First-principles data

According to a mean-field microkinetic model on RPBE//rev-vdW-DF2 (worse than guessing on published processes), thermal ALD of rhodium on Rh(111) from (acetylacetonato)(1,5-cyclooctadiene)rhodium and H2O (doses: 10 Pa for 2 s then 100 Pa for 10 s, with 5 s purges, acac: acetylacetonate, cod: 1,5-cyclooctadiene) (remark: this model missed its lab check; the model has no sink for the precursor's carbon, so any that stays limits growth; no growth of Rh; that may be false, as this functional puts deposition too far uphill) has a net Rh gain per ALD cycle at a substrate temperature of 100 °C of 0.00 atoms/nm², a net Rh gain per ALD cycle at a substrate temperature of 200 °C of 0.00 atoms/nm², a net Rh gain per ALD cycle at a substrate temperature of 300 °C of 0.00 atoms/nm² and a net Rh gain per ALD cycle at a substrate temperature of 400 °C of 0.00 atoms/nm².